| Formula | Space group | System | Theory | Remark | Result | experiment |
|---|---|---|---|---|---|---|
| FeSi2 | Cmce | at 4 GPa | M08-SO | - | calculated smallest direct gap 4.041 eV | FeSi2 (Cmce) at ambient pressure: smallest direct gap = 0.83 eV |
| Mn3Ge | P63/mmc | uniaxially strained by +2.4% along [1-100] | PBEsol | - | lattice constant a 5.164 Å; lattice constant c 4.089 Å; density 8.503 g/cm³; mean distance to the nearest neighbour 2.464 Å; shortest distance from Mn to its first shell of neighbours 2.423 Å; longest distance from Mn to its first shell of neighbours 2.669 Å | unstrained Mn3Ge (D0_19, P63/mmc): a = 5.347 Å (composition Mn3.4Ge) |
| CuAl2-type AgIn2 | - | uniaxially strained by +1.5% along [001] | r2SCAN | - | calculated band gap 0.00 eV | unstrained AgIn2 (C16, I4/mcm): band gap = 0 eV (a metal, no gap) |
| LaPt2Pb2 | P4/nmm | on the lattice of LaPt2Ge2 | PBEsol | - | density of states within about 0.2 eV of the Fermi level 0.503 states/eV per atom | - |
| ordered Sn0.6Ge0.1Si0.3 | R3m | ε_biax = +3% in the (0001) plane | PET-OMAD-S (machine-learned potential) | - | energy relative to the unstrained cell 13.97 meV/atom; mean in-plane stress, positive in tension 2.526 GPa | - |
| NiPbF6 | R-3 | - | r2SCAN | - | formation energy -2.17 eV/atom | - |
| Au2InGaTe4 | I-42m | using the Ag2InGaTe4 cell parameters | HSE06 | - | calculated band gap 0.00 eV | - |
| NpCuNO | P4/nmm | - | MACE-MPA-0 (machine-learned potential) | - | lowest optical phonon at the zone centre (negative if imaginary) -70.88 cm⁻¹ | - |
| MgCu2ZnO4 | Pmm2 | Pmm2 order with 33% unlike pairs | r2SCAN | - | density of states within about 0.4 eV of the Fermi level 0.545 states/eV per atom; energy relative to the Pmm2 order with 100% unlike pairs 48.44 meV/atom | - |
| Zr2NiSbP | P63/mmc | ε_biax = +3.6% in the (0001) plane | r2SCAN | - | density of states within about 0.2 eV of the Fermi level 0.400 states/eV per atom; energy relative to the unstrained cell 22.14 meV/atom; mean in-plane stress, positive in tension 5.530 GPa | - |
| Pb2NbTaO6 | P4/mmm | P = 4 GPa | r2SCAN-L | - | density of states within about 0.2 eV of the Fermi level 0.423 states/eV per atom | - |
| TiFeIr6 | P-6m2 | - | r2SCAN | not the ground state | formation energy -0.39 eV/atom | - |
| SeOH2 | Pca21 | - | rev-vdW-DF2 | - | volume 12.2 Å³/atom | - |
| LaZrN2 | R-3m | ε_biax = +2.25% in the (0001) plane | PBEsol | - | volume 14.7 Å³/atom | - |
| Ga2BPAs2 | Imm2 | ε_biax = +1% in the (001) plane | LDA | - | hole mass (harmonic mean over directions) 0.176 m_e; energy relative to the unstrained cell 1.864 meV/atom; mean in-plane stress, positive in tension 1.615 GPa | - |
| CePt | Pm-3m | - | rSCAN | doubtful: it includes the strain energy of another functional's geometry | energy relative to the Cmcm structure 136.4 meV/atom | - |
| Ca4Ni4Si3Ge | R3 | +4.5% biaxial strain in the (0001) plane, other dimensions held | HSE06 | - | calculated band gap 0.00 eV | - |
| Ti3Ni4Ge4 | Immm | ε_biax = -0.5% in the (001) plane | vdW-DF3-opt1 | - | density of states within about 0.4 eV of the Fermi level 0.603 states/eV per atom; energy relative to the unstrained cell 0.848 meV/atom; mean in-plane stress, positive in tension -1.657 GPa | - |
| RuNb2Cr2N5 | Imm2 | - | PBEsol | - | formation energy -0.60 eV/atom | - |
| InAl3SbAs3 | P3m1 | - | PET-OMat-S (machine-learned potential) | - | lowest optical phonon at the zone centre (negative if imaginary) 41.13 cm⁻¹ | - |
| tantalum nitride (TaN) | P-62m | - | r2SCAN | - | density 14.18 g/cm³; mean distance to the nearest neighbour 2.085 Å; lattice constant a 5.210 Å; lattice constant c 2.913 Å; shortest distance from Ta to another atom 2.043 Å | density = 14.1 g/cm³ (hexagonal, directly measured, not X-ray density), a = 5.191, c = 2.906 Å (ε, hexagonal) |
| Hf3VNi4 | P4/mmm | - | PBEsol | doubtful | magnetocrystalline anisotropy (positive for an easy axis) -0.003 meV/atom | - |
| Mg2Cd5Te7 | R3m | ε_biax = +2.25% in the (0001) plane | HSE06 | - | calculated band gap 1.65 eV | - |
| Mo4PtNi | P2/m | - | MACE-MPA-0 (machine-learned potential) | - | formation energy 0.00 eV/atom | - |